formula  symmetry  case  lab value  method  remark  result
orthorhombic LaCo$_2$Si$_2$  Fmmm  -  -  HSE06 hybrid DFT  -  calculated energy gap 0.0 eV
TlO  I4/mmm  -  -  PBEsol+D3  -  volume per atom 20 Å³ per atom
NaScTiPbO6  R3  -  -  r2SCAN meta-GGA  -  volume per atom 12 Å³ per atom
orthorhombic RhPdZnGa  Cmm2  -  -  HSE06 hybrid DFT  -  volume per atom 14 Å³ per atom
MgIn2SnAs4  I-42m  at 2 GPa  -  MACE-MPA-0+D3(BJ) (machine-learned potential)  without LO-TO splitting  maximum zone-center phonon frequency (no LO-TO splitting) 325 1/cm
cubic BaOsO$_3$  -  external pressure of 8 GPa  -  BEEF-vdW  -  DOS within ~0.2 eV of E$_F$ 0.850 states/eV per atom
trigonal WMo$_2$O$_8$  P-3m1  under biaxial strain of -1.5% in the (0001) plane  -  BEEF-vdW  -  DOS within ~0.4 eV of E$_F$ 0.269 states/eV per atom
PbNi2Sn2O7  I4/mmm  -  -  PBEsol+U  not the ground state  magnetization M 0.3 μ_B/atom
AgGe2SiP4  Fmm2  -  -  r2SCAN meta-GGA  -  a 7.652 Å; lattice parameter b 8.345 Å; c-axis lattice parameter 10.16 Å; ρ 4.148 g/cm³; average nearest-neighbor distance 2.312 Å
Y2BiO2  I4/mmm  +4.5% uniaxial strain along [100]  -  HSE06 hybrid DFT  -  lowest optical phonon frequency at Γ (imaginary shown as negative) 55.36 1/cm
Ca2CdZnTe4  I-4  -  -  HSE06 hybrid DFT  -  calculated energy gap 2.8 eV
tetragonal NaLi$_2$AgI$_4$  I-42m  ε_[110] = -4.5%, uniaxial  -  AK13  -  calculated energy gap 4.9 eV
monoclinic ordered WSi$_{0.5}$Ge$_{0.5}$  P2/m  -  -  r2SCAN meta-GGA  -  DOS within ~0.2 eV of E$_F$ 0.602 states/eV per atom; ⟨v$_F$⟩ 7.020 10⁵ m/s; unscreened plasma energy averaged over polarisation directions 7.982 eV; ⟨ρλ⟩ (orientational average) 6.207 10⁻¹⁶ Ω m²
tetragonal MoRuHg  I4mm  -  -  HSE12s  without LO-TO splitting  maximum zone-center phonon frequency (no LO-TO splitting) 260 1/cm
tetragonal TaPO$_5$  P4/nmm  -  -  DFT (PBEsol)  -  lowest optical phonon frequency at Γ (imaginary shown as negative) 36.81 1/cm; mean clamped-ion dielectric constant 4.057; direction-averaged n(0) 2.014; optical anisotropy Δn (n$_e$ − n$_o$) 0.063
orthorhombic Pb$_3$CdSn$_2$Se$_6$  Amm2  -  -  HSE06 hybrid DFT  -  volume per atom 28 Å³ per atom
tetragonal RbScF$_2$BrCl  I4/mmm  -  -  PET-MAD-S 1.6 (machine-learned potential)  -  bulk modulus B$_0$ 42 GPa
ZnCd2C3N6  C2/m  +2% biaxial strain in the (010) plane  -  DFT (PBEsol)  -  lowest optical phonon frequency at Γ (imaginary shown as negative) 82.67 1/cm; mean clamped-ion dielectric constant 4.757; direction-averaged n(0) 2.181
cubic Sr$_2$HfAlO$_6$  Fm-3m  -  -  SCAN  -  DOS within ~0.2 eV of E$_F$ 0.454 states/eV per atom
ZnSnP2  P-4m2  -1% biaxial strain in the (001) plane  unstrained ZnSnP2 (chalcopyrite, I-42d): hole mobility 55 cm²/(V s)  PBEsol on HSE06 bands+SOC  -  isotropically averaged electron mobility μ$_e$ at 300 K 1227 cm²/(V s); electron mobility at 300 K averaged over directions in the strained plane 1181 cm²/(V s); μ$_e$ at 300 K (⊥ strained plane) 1319 cm²/(V s); isotropically averaged hole mobility (T = 300 K) 301.8 cm²/(V s); average hole drift mobility in the plane of strain at 300 K 304.2 cm²/(V s); mobility of holes along the normal to the strained plane at T = 300 K 297.0 cm²/(V s)
rhombohedral ordered Hg$_{0.2}$Zn$_{0.8}$S$_{0.8}$Te$_{0.2}$  R3m  -  -  PBEsol0  -  calculated direct gap E$_g$,dir 1.421 eV
monoclinic RbKNa$_4$H$_6$  C2/m  -  -  DFT-LDA  -  bulk modulus B$_0$ 20 GPa
hexagonal Cu$_5$In  P-62m  -  -  r2SCAN meta-GGA  without LO-TO splitting  maximum zone-center phonon frequency (no LO-TO splitting) 227 1/cm
tetragonal TiCu$_2$Pt$_2$  I4/mmm  -  -  r2SCAN meta-GGA  -  lowest optical phonon frequency at Γ (imaginary shown as negative) 100.6 1/cm